According to r2SCAN, monoclinic Al2Cu6CoRu3 in Cm, No. 8 (+3% [010] uniaxial strain) has a magnetic moment of 0.2 Bohr magnetons per atom.

According to PBEsol, trigonal Pb4Ni in P3121, No. 152 has a mean density of states in a window of roughly ±0.4 eV centred on E_F of 0.513 states/eV per atom.

At the PBEsol level, rhombohedral VCr2CdO6 in R3, No. 146 (uniaxially strained by +3% along [11-20], zero transverse strain) shows a mean density of states in a window of roughly ±0.2 eV centred on E_F of 0.487 states/eV per atom, a spin polarisation in the vicinity of the Fermi level of 100 %, a max. atomic spin moment m_s of 2.535 μ_B, an energy relative to the unstrained structure of 8.954 meV atom⁻¹ and a longitudinal stress in uniaxial tension (+) or compression (−) of 9.144 GPa.

According to vdW-DF-cx, PbSnS3 in Pm-3m (at 12 GPa) has a Voigt-Reuss-Hill Poisson ratio ν_VRH of 0.324, an isotropic aggregate V_P of 5.150 km/s, a polycrystalline shear wave velocity of 2.630 km/s and a Debye temperature derived from elastic moduli of 313.1 K.

According to r2SCAN+D3(BJ), trigonal Nb2Cu3S8 in P-3m1, No. 164 has a max. atomic spin moment m_s of 0.340 μ_B.

According to LDA, Al5Sb4As in R-3m has a formation energy of -0.1 eV/atom.

At the PBEsol level, monoclinic PdCoSi2 in P21, No. 4 shows a volume per atom of 12 Å^3/atom.

At the SevenNet-0 (machine-learned potential) level, monoclinic Cr2Au2O7 in C2/m, No. 12 (remark: doubtful: it relaxed to a cell whose proportions differ from the given one's by over 8%) shows a lowest q = 0 optical phonon frequency ν_opt (minus sign if imaginary) of -46.02 cm^-1.

According to HSE06, B2 zinc oxide (remark: doubtful) has a calculated direct gap E_g,dir of 2.095 eV. Experiment gives ZnO (P63mc) a band gap of 3.2 eV (bulk).

At the HSE06+D3 level, monoclinic SbAlCl6 in C2/m, No. 12 shows a theoretical density of 2.328 g/cc, a mean nearest-neighbor separation of 2.206 Å, an a-axis length of 14.64 Å, a lattice parameter b of 11.58 Å, a c lattice constant of 6.496 Å and an angle between the a and c axes of the conventional cell of 110.5 °.

According to HSE06, rhombohedral Y3La5Sb8 in R-3m, No. 166 (under biaxial strain of +2.25% in the (0001) plane) has a volume per atom of 34 Å^3/atom.

According to PET-OMAD-S (machine-learned potential), tetragonal Pt3Nb2 in I4/mmm, No. 139 (remark: without LO-TO splitting) has a highest-frequency Γ mode without LO–TO splitting of 234 cm^-1.

At the r2SCAN level, tetragonal NiCu3Ta12 in I4/mmm, No. 139 shows a mean density of states in a window of roughly ±0.4 eV centred on E_F of 0.831 states/eV per atom.

At the LDA level, monoclinic Zn2SSe in Cm, No. 8 (-1% [100] uniaxial strain) shows an electron effective mass m* of 0.13 m0.

According to WC, tetragonal Ni4Pd3Mn in I4/mmm, No. 139 has a magnetic moment of 0.8 Bohr magnetons per atom.

According to ωB97X, trigonal ZnMg5Se5Te in P3, No. 143 has a calculated direct gap E_g,dir of 7.608 eV.

According to AM05, hexagonal ZnMn6Ge in P-6m2, No. 187 has a mean density of states in a window of roughly ±0.2 eV centred on E_F of 1.450 states/eV per atom, a spin polarisation in the vicinity of the Fermi level of 52.11 % and a max. atomic spin moment m_s of 1.125 μ_B.

At the PBEsol level, RuIrCo in P3m1 (remark: doubtful) shows a magnetic moment of 0.5 Bohr magnetons per atom.

At the vdW-DF-cx level, rhombohedral Sn2Hf2C3O in R-3m, No. 166 (P = 15 GPa) shows a volume per atom of 12 Å^3/atom.

At the rSCAN level, triclinic HgCu2SiS2TeSe in P1, No. 1 (remark: doubtful: it includes the strain energy of another functional's geometry) shows a formation energy of -0.4 eV/atom.

According to EAM (force field), orthorhombic Ni4Pt4CoFe3 in Pmm2, No. 25 has a volume per atom of 12 Å^3/atom.

According to PBEsol, hexagonal NbB2 (niobium diboride) in P63/mmc, No. 194 has an incompressibility of 280 GPa.

According to HSE06, TaRh in P21/m has a polycrystalline shear wave velocity of 2.393 km/s and a Debye temperature derived from elastic moduli of 319.6 K.

According to EAM (force field), Ni2Cu in P-3m1 (-0.75% biaxial strain in the (0001) plane) has a volume per atom of 11 Å^3/atom.

At the PBEsol level, AuGaClBr3 in P1 (remark: doubtful) shows a theoretical density of 4.428 g/cc, a mean nearest-neighbor separation of 2.305 Å and an a-axis length of 6.050 Å.

According to SevenNet-l3i5 (machine-learned potential), rhombohedral TiSnPb2O6 in R3m, No. 160 has a volume per atom of 14 Å^3/atom.

According to WC, trigonal Sn5C3Ge2 in P3m1, No. 156 ([1-100]–[11-20] shear strain: +1.12%) (remark: doubtful) has a mean density of states in a window of roughly ±0.2 eV centred on E_F of 0.172 states/eV per atom.

At the HSE06 level, rhombohedral TaAg3SSe3 in R3m, No. 160 (under biaxial strain of +2% in the (11-20) plane) shows a c lattice constant of 11.31 Å, a theoretical density of 5.130 g/cc, a mean nearest-neighbor separation of 2.457 Å, a smallest first-neighbour distance of selenium of 2.450 Å, a distance from selenium to the furthest atom in its first coordination sphere of 2.694 Å and a lattice strain Δd/d_0 of the (11-20) planes of -1.749 %.

At the PET-OMat-S (machine-learned potential) level, trigonal Sn4CuAu2Co in P3m1, No. 156 shows a G_Hill of 24.44 GPa, a Young's modulus (Voigt–Reuss–Hill average) of 66.76 GPa, a C11 of 105.0 GPa, a C12 of 74.32 GPa, a C13 of 62.91 GPa and a C33 of 138.7 GPa.

At the PET-OMat-S (machine-learned potential) level, trigonal Zn7HgS6Se2 in P3m1, No. 156 shows a C44 of 25.55 GPa, a Voigt-Reuss-Hill Poisson ratio ν_VRH of 0.298, an isotropic aggregate V_P of 4.569 km/s, a polycrystalline shear wave velocity of 2.452 km/s and a Debye temperature derived from elastic moduli of 291.7 K.

At the r2SCAN level, monoclinic SnSrCs2GeTe4 in Cm, No. 8 shows an average first-shell bond length around the Te site of 2.945 Å.

At the SevenNet-0 (machine-learned potential) level, cubic SnCuCo2 in Fm-3m, No. 225 shows a lowest q = 0 optical phonon frequency ν_opt (minus sign if imaginary) of 134.0 cm^-1.